Computed values

DFT-PBEsol run on MnZrO3 [R3c] (remark: not the ground state) finished: formation enthalpy = -2.6 eV atom⁻¹
PET-MAD-S 1.6 (machine-learned potential) run on CaZnBiF [P4/nmm] finished: formation enthalpy = -1.8 eV atom⁻¹
PET-OMat-S (machine-learned potential) run on MnCuZnAl [P4mm] finished: formation enthalpy = -0.2 eV atom⁻¹
DFT-PBEsol run on Ga4SbP4As [R3m] finished: formation enthalpy = -0.2 eV atom⁻¹
DFT-r2SCAN run on Cd3SiO [Pm-3m] finished: formation enthalpy = 0.0 eV atom⁻¹
DFT-r2SCAN run on ordered Hf1.5Ti1.5C2 [P3m1] finished: formation enthalpy = -0.9 eV atom⁻¹
PW91 run on MgHfH3 [Cmcm] (remark: doubtful: it includes the strain energy of another functional's geometry) finished: formation enthalpy = -0.2 eV atom⁻¹
DFT-r2SCAN run on Zr3SnS8, 2D sheet (remark: doubtful: it includes the strain energy of another functional's geometry) finished: formation enthalpy = -1.4 eV atom⁻¹